Au2Bi (Fd-3m), Cd substituting for Au, 6.25% Cd; PBEsol; DOS within ~0.4 eV of E_F 0.258 states/eV per atom
filled skutterudite LaFe4P12, Ni replacing Fe, dopant: Ni, 25%; r2SCAN (remark: doubtful); DOS within ~0.4 eV of E_F 0.218 states/eV per atom